Computed values

The (100) surface plane of Co₂Ge (space group No. 62) (film 4.9 angstroms in thickness) was studied in r2SCAN, where its mean nearest-neighbour distance equals 2.358 Å, its vertical distance between the film's topmost and bottommost nuclei equals 4.036 Å and its shortest interatomic contact equals 2.332 Å. Within r2SCAN, the (100) surface of Hg5S2Se2Te (space group I-4m2) (8.7 Å film) is found to have a mean nearest-neighbour distance of 2.579 Å, a vertical distance between the film's topmost and bottommost nuclei of 7.376 Å and a shortest interatomic contact of 2.490 Å.